Simulation summary

crystal & space group & theory & remark & near-Fermi-level density of states (DOS, window half-width ≈ 0.4 eV) [states/eV per atom] \\
\hline
orthorhombic ScTeSe & Cmcm & HSE06 hybrid DFT & doubtful: the k-points may have missed a band edge, or a crossing of bands & 0.116 \\